Calculated properties

Crystal & Symmetry & System & Functional & Remark & Result \\
\hline
fluorinated m-HfO$_2$($\bar{1}$11) with 18.3 F/nm² & - & reaction Hf(OiPr)3* + F* + iPrOH(g) → Hf(OiPr)4* + HF(g) at a top Hf atom (originally bonded to 6 F; already out on the surface, 6.3 Å from its lattice site), in a rebuilt form of the surface, 1.31 nm² cell & rev-vdW-DF2//r2SCAN+rVV10 & not checked against measurements; includes a rearrangement of the surface; the surface has many rebuilt forms, and lower ones may exist; the surface is metastable, as it has a lower form & reaction energy of ligand uptake 0.08 eV \\
α-Al$_2$O$_3$(0001) (hydroxylated, bridging OH: 15.3 nm⁻²) & - & band of the Mo-F stretch of F bonded to Mo (the higher in wavenumber of 2 such; one mode per cell) at the reacting site after the step O-H* + MoF6 → O-MoF5* + HF, 1.4 nm² cell & r2SCAN+rVV10 & not checked against measurements; the product may have lower forms & surface-normal component of the infrared intensity per cell 49 km/mol \\
β-Si3N4 & P63/m & C on Si's site next to C on Si's site, net spin 1 μB at charge +1 and 0 μB at charge 0, in a metastable form at charge 0 & hybrid DFT (HSE06) & the pair isn't bound at some charges; such values missed their lab check & emission bandwidth at 0 K for electron capture by a center of charge +1 0.71 eV \\
W$_{36}$Si$_{24}$C$_{40}$ as a non-crystalline solid & - & melt-quenched & DFT (PBEsol) & some light atoms bonded to each other; a learned potential made the glass & Si–Si distance of closest approach 2.30 Å; minimum Si–W pair distance r$_{min}$ 2.39 Å; minimum Si–C pair distance r$_{min}$ 1.79 Å; W–W distance of closest approach 2.63 Å; minimum W–C pair distance r$_{min}$ 1.92 Å; C–C distance of closest approach 1.34 Å \\
amorphous Ta2O5 with 4.7 OH per nm² & - & surface O atom (bonded to Ta, and to Ta of the adsorbate; 0.8 Å below the adsorbate-free surface's top heavy atom) beside the adsorbed product of the step O-H* + O-Ta(NtBu)(NEt2)2* → (O)2Ta(NtBu)(NEt2)* + HNEt2 (earlier: Ta(NtBu)(NEt2)3 binds at O-H and loses NEt2 as HNEt2), coverage 0.79 per nm² & HSE06 ΔSCF on r2SCAN+rVV10 geometries & its lab check passed, but had no case like this; one small patch, and a learned potential made the glass; the surface is metastable, as it has a lower form; the product may have lower forms & O 1s core ionization energy (relative to the vacuum level of the surface with no adsorbate, calibrated using one experimental peak) 535.44 eV; binding energy offset of the oxygen 1s photoemission peak from the substrate's own peak 0.12 eV \\
the gas-phase reaction Ti(NHtBu)(OMe)3 → Ti(OMe)3 + NHtBu & - & - & a collision-limit estimate on r2SCAN-D4//PBE0-D3(BJ) & not checked against measurements & log10(k∞,max/s⁻¹) at 200 °C -15.1; log10(k∞,max/s⁻¹) at 300 °C -8.8; log10(k∞,max/s⁻¹) at 400 °C -4.4 \\
(10$\bar{1}$0) face of GaN, capped with one F per top-layer Ga and one H per top-layer N, after adsorbing 2.0 HF per nm² & - & 0.99 nm² cell & rev-vdW-DF2//r2SCAN+rVV10 & - & shift of the vacuum level from the unmodified surface, relative to the potential deep in the slab 0.14 eV \\
the gas-phase protolysis Ru(Me-amd)2(CO)2 + CH3CH(CH3)OH → Ru(CH3CH(CH3)O)(Me-amd)(CO)2 + HMe-amd & - & HMe-amd: N,N'-dimethylacetamidine, Me-amd: N,N'-dimethylacetamidinate & ωB97X-D3(BJ) & - & activation entropy ΔS‡ at 298 K and 1 bar for the singlet pathway from isolated reactants -212.6 J/(mol K); vibrational zero-point component of Δ‡H on the singlet PES referenced to the separated reactants 7.3 kJ mol⁻¹ \\
Al$_3$Ni$_2$ & P$\bar{3}$m1 & unsupported 1.2-nm-thick nanosheet with (11$\bar{2}$0) faces, made, 6 atomic layers, 300 K, current along [1-100] & RPBE on rescaled r2SCAN geometries & not checked against measurements & conductance per unit width in the ballistic limit 8.38 G₀/nm; ballistic electrical conductance divided by cross-section area 0.532 ×10¹⁵ S/m²; per-area ballistic conductance ratio (G/A)/(G/A)_bulk 0.911; relative conductivity σ/σ$_{bulk}$ (constant-τ approximation, same τ for both) 0.603 \\
ruthenium metal & P6$_3$/mmc & substitutional-interstitial W-H pair (W on the Ru site), 96-site supercell & DFT (r2SCAN) & - & W–H distance in the lowest-energy configuration found 3.32 Å \\
thermal ALD of Al3Ti on Al-terminated Al3Ti(110) from Ti(N(CH3)2)4, then Al(CH3)3 & - & doses: 10 Pa for 2 s then 100 Pa for 10 s, with 5 s purges & a mean-field microkinetic model on r2SCAN+rVV10//rev-vdW-DF2 (worse than guessing on published processes) & this model missed its lab check; the model has no sink for the precursor's carbon, so any that stays limits growth; saturation is unsure, as dense layers rebuild the surface; the cycles deposit an excess of the co-reactant's metal, with solid C favoured; the co-reactant alone keeps depositing its own metal; not yet steady & net areal density of Al atoms added per cycle at 400 °C 38 atoms/nm² \\
V-substituted SiGe (F-43m, Si-site dopant fraction 6.25%, dopant concentration 1.5×10²¹ cm⁻³) & - & ordered alloy, periodic array of neutral dopants, at the undoped r2SCAN lattice, no spin-orbit coupling & TASK on r2SCAN geometries & not checked against measurements & ΔE$_V$ on doping (host-core aligned) -0.132 eV; VBM spectral weight 75 %; fraction of the valence band edge state on vanadium 17 %; VB edge exchange splitting (minority spin minus majority spin) 0.433 eV \\
θ-TaN(0001) capped by a complete NH layer in place of the next N plane & - & reaction N-Ta(NtBu)(NEt2)2* + H → N-Ta(NtBu)(NEt2)* + HNEt2 (ligand's removal by a hydrogen atom; following N-H* + Ta(NtBu)(NEt2)3 → N-Ta(NtBu)(NEt2)2* + HNEt2; the grafted Ta is bonded to one N of the surface), 0.89 nm² cell & rev-vdW-DF2//r2SCAN+rVV10 & not checked against measurements; its electronic state is in doubt & E$_a$ (relative to the adsorbed state) 0.89 eV; apparent activation energy (TS relative to the separated reactants) -0.33 eV; reverse barrier from the adsorbed products 2.78 eV \\
monoclinic (P21/c) HfO2 with La on 12.5% of the cation sites and compensating vacancies on 3.12% of the O sites, with the dopants filling adjacent cation planes in turn, normal to the polar phase's a axis & - & stress-free, Hf28La4O62 cell & DFT (PBEsol) & not checked against measurements & calculated band gap (counting any defect levels) 3.42 eV \\
monoclinic hafnia & P2$_1$/c & C$_\text{O}$–Sc$_\text{Hf}$ center, charge 0, at a 3-fold site of O, C1 symmetry & DFT (r2SCAN) & - & C–O bond length at the defect 1.399 Å; total spin moment m$_{spin}$ 1 Bohr magnetons \\
amorphous ternary oxide containing indium and zinc in a mole ratio of 1 to 2 & - & O atom (bonded to 1 In and 3 Zn; 3.39 Å from the defect) at an O vacancy with one H 3.9 Å away (charge -1; as H on metal; the missing O was bonded to 1 In and 3 Zn; the metals nearest to the vacant site are In at 1.7 Å, Zn at 1.8 Å, In at 2.4 Å, In at 2.5 Å and Zn at 3.2 Å) & LAK on r2SCAN geometries & such values missed their lab check; a learned potential made the glass; it may ionize in a larger cell; metals trap two of the electrons, and in HSE06 such forms are almost never as stable as charge +1; includes a lasting rearrangement of the glass & ¹⁷O quadrupole coupling constant (C_Q) 2.39 MHz \\
reaction Mo((CH3)3CN)2(N(CH3)2)2* → Mo((CH3)3CN)2(CH3NCH2)(N(CH3)2)* + H* on Mo(321) precovered with 1.8 (CH3)3CN per nm² & - & 1.67 nm² cell & rev-vdW-DF2 & this method missed its lab check on clean surfaces' barriers; it may split as it lands & forward activation barrier from the adsorbed reactant 0.62 eV \\
C & Fd-3m & interstitial Ar, neutral, 1e20 defects/cm³ & PBEsol (partly with r2SCAN force constants) + T-matrix and Boltzmann transport & the same calculation in r2SCAN missed its lab check; from a small supercell, whose images affect the defect strongly & lattice thermal conductivity at room temperature with defect scattering from force-constant changes only (defect mass neglected) 907 W/mK \\
gas-phase reaction SiH(CH$_3$)$_3$ + HBr → SiBr(CH$_3$)$_3$ + H$_2$ & - & - & ωB97X-D3(BJ) & - & Si–H bond distance (reacting bond, first reactant) 1.49 Å; Mayer bond order in reactant 1 of the Si–H bond involved in the reaction 0.94; q$_{Hirshfeld}$(Si) in the first reactant 0.36 e; r(H-Br) for the reacting bond of reactant 2 1.42 Å; Mayer bond order in reactant 2 of the H–Br bond involved in the reaction 0.99 \\
amorphous 2:3:1 indium-gallium-zinc oxide & - & In atom (bonded to 5 O; 3.42 Å from the defect) at an O vacancy with one H 2.5 Å away (charge -1; as H on metal; the missing O was bonded to 2 Ga and 1 Zn; the metals nearest to the vacant site are Ga at 1.4 Å, Zn at 1.6 Å, Ga at 2.9 Å, Ga at 3.4 Å and Zn at 3.4 Å) & DFT (r2SCAN) & such values missed their lab check, which had only other elements; a learned potential made the glass; metals trap two of the electrons, and in HSE06 such forms are almost never as stable as charge +1 & C_Q(¹¹⁵In) -388 MHz; EFG tensor asymmetry 0.87 \\
single Pb adatom on the Ta(110) surface & - & - & DFT (PBEsol) & the same calculation in r2SCAN+rVV10 missed its lab check on barriers & hopping diffusion barrier E$_{hop}$ along the lowest-barrier direction 0.151 eV \\
a Ga vacancy near the interface of pseudomorphic Al0.25Ga0.75N on GaN(0001) & - & 3.5 Å into the Al0.25Ga0.75N from interface 2, the N face, (000-1), of GaN against Al0.25Ga0.75N, at a site bonded to 4 N & TASK & one site in one model; one charge is only metastable; the defect moves or rebonds away from this site; includes a wider rearrangement of the stack; a broken-symmetry spin state; the same calculation in HSE06 missed its lab check & E(+2/+1) − E$_V$, with E$_V$ of GaN -0.46 eV \\
oxygen vacancy with incorporated nitrogen near the interface between amorphous Al$_2$O$_3$ and the amorphous In$_3$GaZn$_2$O$_8$ beneath it & - & 2.6 Å into the amorphous In3GaZn2O8 from interface 1 & hybrid DFT (HSE06) & one site in one model; the glass itself may hold the carrier; the defect moves or rebonds away from this site; includes a wider rearrangement of the stack; this method missed its lab check & (+4/-1) charge transition level above the a-In$_3$GaZn$_2$O$_8$ VBM 1.83 eV \\
amorphous ternary oxide containing indium and zinc in a mole ratio of 2 to 1 & - & O atom (of a hydroxyl; neighbours Zn at 1.96 Å (which has 4 O), In at 2.30 Å (6 O), In at 2.30 Å (5 O); H at 0.975 Å; 0.98 Å from the defect) at interstitial H (charge +1; as a hydroxyl; nearest metals In at 2.6 Å, Zn at 2.6 Å, In at 2.7 Å, In at 2.7 Å and In at 3.0 Å) & r2SCAN with half a core hole & such values missed their lab check; a learned potential made the glass; includes a lasting rearrangement of the glass & change in oxygen K-edge X-ray absorption onset energy from that of the same atom without the defect 2.04 eV; O K-edge absorption centroid shift relative to the same atom without the defect 1.73 eV \\